Task: estimate the r2SCAN result for MgMn2Pd5 [I4/mmm].
Answer: interband part of Im ε(ω) at a photon energy of 0.5 eV 67, interband part of Im ε(ω) at a photon energy of 0.75 eV 57, interband part of Im ε(ω) at a photon energy of 1 eV 29, interband part of Im ε(ω) at a photon energy of 1.25 eV 35, interband part of Im ε(ω) at a photon energy of 1.5 eV 34 and interband part of Im ε(ω) at a photon energy of 2 eV 28

Task: estimate the HSE06 result for Fr2CuCr4O14·2H2O [P-1].
Answer: calculated energy band gap 3.81 eV

Q: What does r²SCAN+rVV10 give for O8 Re2 Yb1 [P$\bar{3}$m1, #164]?
A: The energy above hull (E$_{hull}$) is 16 meV per atom, the atomisation energy per atom is 5.91 eV per atom, the volumetric mass density is 6.75 g/cm^3 and the E$_{form}$ (SOC) is -2.165 eV per atom.

Task: estimate the r2SCAN result for NaGdP4O12 [P21/c].
Answer: shortest P–O bond length 1.48 Å, shortest Gd–O bond length 2.34 Å and shortest Na–O bond length 2.36 Å

Q: What does r²SCAN+rVV10 give for CsTlAl2Cl8 [R-3]?
A: The average Bader volume of Cs is 37.3 Å3, the average Bader volume of Tl is 33.3 Å3, the average Bader volume of Al is 4.5 Å3 and the average Bader volume of Cl is 35.1 Å3.

Task: estimate the r2SCAN result for B1 In1 Ir1 Rh2 [P4/mmm, #123].
Answer: plasma frequency 3.55 eV, square root of the mean-square Fermi velocity 3.32 ×10⁵ m/s, interconnect figure of merit ρλ 13.5 ×10⁻¹⁶ Ω m², lowest plasma frequency ω$_{p}$ 3.44 eV, largest principal plasma frequency 3.77 eV and resistivity × MFP along the best axis 12.6 ×10⁻¹⁶ Ω m²

Q: What does r2SCAN give for Al2 Ba1 Pd3 [P6/mmm, #191] (remark: metallic, and in good metals electrons carry most of the heat)?
A: The Pugh's ratio B/G is 2.32, the speed of sound (longitudinal) is 4.59 km s⁻¹, the sound velocity v$_{T}$ (shear mode) is 2.40 km s⁻¹, the mean acoustic wave velocity is 2.68 km s⁻¹, the T$_{Debye}$ is 298 K and the κ$_{ph}$,min is 0.73 W/mK.

Task: estimate the r2SCAN result for Cr12 Ga2 S24 Zn3 [I$\bar{4}$m2, #119].
Answer: energy above hull (E$_{hull}$) 0.0 meV per atom, atomisation energy per atom 4.04 eV per atom and volumetric mass density 3.85 g/cm^3